Task: estimate the PBEsol result for cubic Sr2Sn [Fm-3m].
Answer: bulk elastic modulus 27 GPa

Task: estimate the PBEsol result for rhombohedral InAlO3 [R3m] (remark: without LO-TO splitting).
Answer: highest Γ-point phonon frequency 647 1/cm

Task: estimate the PBEsol result for tetragonal LiSbTe2 [P4mm] (remark: without LO-TO splitting).
Answer: highest Γ-point phonon frequency 191 1/cm

Task: estimate the PBEsol result for tetragonal TaPt2Ag [P4/mmm] (same cell size and shape as HfPt2Ag).
Answer: (ρλ)_ab 11.41 10⁻¹⁶ Ω m² and (ρλ)_c 11.70 10⁻¹⁶ Ω m²

Q: What does HSE06 give for triclinic CaCd2Al2Se6 [P1]?
A: The calculated direct band gap is 2.668 eV.

Q: What does r2SCAN+rVV10 give for Mg3Pb2HgS6 [P3m1] (on the lattice of Mg3Cd2HgS6)?
A: The calculated band gap is 1.07 eV.

Task: estimate the TM result for body-centered cubic tungsten (uniaxial strain ε = +0.5% along [111]).
Answer: calculated band gap 0.00 eV
When unstrained W (Im-3m) is measured, the band gap is 0 eV (a metal, no gap).

Q: What does PBEsol0 give for tetragonal Li2NaTaS4 [P-42m] (+3% equibiaxial strain in (001))?
A: The calculated band gap is 4.87 eV.

Task: estimate the r2SCAN+D3(BJ) result for monoclinic Ac2NSeI [C2/m].
Answer: formation enthalpy -2.03 eV per atom

Q: What does HSE06 give for hexagonal RbAgS [P63/mmc]?
A: The formation enthalpy is -0.72 eV per atom.

Task: estimate the SCAN result for trigonal B5AlP4As2 [P3m1].
Answer: DOS within ~0.4 eV of E_F 0.055 states/eV per atom

Task: estimate the BEEF-vdW result for KAuSe [Cmcm].
Answer: formation enthalpy -0.78 eV per atom